Simulation summary

tetragonal (P42/nmc) phase of HfO2 doped with Pr on 12.5% of cation sites, with 3.12% of the O sites vacant for charge compensation, σ = 0, single SQS configuration, Hf28Pr4O62; DFT-PBEsol (remark: the same calculation in r2SCAN+rVV10 missed its lab check; the polar phase is strongly distorted; the tetragonal cell is distorted, and is tetragonal only on average); relative energy with respect to the ferroelectric Pca2_1 phase: -11.1 meV per formula unit
HfO2 in the tetragonal P42/nmc phase with 3.12% magnesium and 6.25% niobium substitution on the cation sublattice, σ = 0, single SQS configuration, Hf29Nb2MgO64; HSE06 on r²SCAN+rVV10 geometries (remark: the same calculation in r2SCAN+rVV10 missed its lab check); relative energy with respect to the ferroelectric Pca2_1 phase: 56.0 meV per formula unit